Q: What does DFT-r2SCAN give for interstitial Si in zinc-blende AlP (F-43m) (charge +2) (remark: rough, as an atom is too loosely held to be harmonic)?
A: The k_stretch(Si–Al) for the 4 nearest Al atoms is 4.7 eV/Å² and the k_stretch(Si–P) for the 6 nearest P atoms is 0.3 eV/Å².